Computed values

When the Ir(C2H4)2Cp/O3 thermal ALD process for Ir on Ir(211) (doses: 10 Pa for 2 s then 100 Pa for 10 s, with 5 s purges) is calculated with a mean-field microkinetic model on RPBE//rev-vdW-DF2 (worse than guessing on published processes) (remark: this model missed its lab check; every site acts as a step edge in the model; the precursor already loosens a ligand as it lands; the model has no sink for the precursor's carbon, so any that stays limits growth; saturation is unsure, as dense layers rebuild the surface; etching, with solid C favoured; that may be false, as this functional puts deposition too far uphill; etching may be this functional's error), the net areal density of Ir atoms added per cycle at 100 °C is -6.6e+06 atoms/nm².

When thermal ALD of IrSi on Si-terminated IrSi(011) (axes b < a < c) from Ir(EtCp)(cod), then SiH2Cl2 (doses: 10 Pa for 2 s then 100 Pa for 10 s, with 5 s purges, cod: 1,5-cyclooctadiene) is calculated with a mean-field microkinetic model on r2SCAN+rVV10//rev-vdW-DF2 (worse than guessing on published processes) (remark: this model missed its lab check; growth from the precursor alone may be false; the model has no sink for the precursor's carbon, so any that stays limits growth; some by-products' volatility is assumed; no growth of IrSi; that may be false, as this functional puts deposition too far uphill), the net areal density of Ir atoms added per cycle at 100 °C is 0.00 atoms/nm² and the net areal density of Si atoms added per cycle at 100 °C is 0.00 atoms/nm².